First-principles data

| compound | space group | theory | remark | result |
|---|---|---|---|---|
| Be<sub>4</sub>MgSe<sub>4</sub>Te | Imm2 | DFT-r2SCAN | - | hole conductivity effective mass (directional harmonic mean) 0.487 m0 |
| Ca1 H4 K1 Rb1 | I4mm | DFT-HSE06 | without LO-TO splitting | highest-frequency Γ mode without LO–TO splitting 1195 cm⁻¹ |
| GaBAsSb | I212121 | revTPSS | - | hole conductivity effective mass (directional harmonic mean) 0.143 m0 |
| Nb<sub>3</sub>S<sub>8</sub>Ti | C2/m | r2SCAN+D3(BJ) | - | enthalpy of formation -1.34 eV per atom |